{"formula": "HgMg3Te3Se", "sg": "R3m", "xc": "MS0", "remark": "doubtful", "m_e* [m_0]": 0.16}